First-principles data

gaseous ZrF4, name: zirconium tetrafluoride; binary-encounter-Bethe (BEB) theory on Hartree-Fock orbitals with an ωB97M-V threshold (remark: not checked against measurements; Hartree-Fock's electronic state may differ from DFT's); 20 eV total electron ionisation (EI) cross-section 0.944 Å²; 30 eV total electron ionisation (EI) cross-section 3.23 Å²; 50 eV total electron ionisation (EI) cross-section 5.69 Å²; 70 eV total electron ionisation (EI) cross-section 6.88 Å²; 100 eV total electron ionisation (EI) cross-section 7.50 Å²; 200 eV total electron ionisation (EI) cross-section 7.03 Å²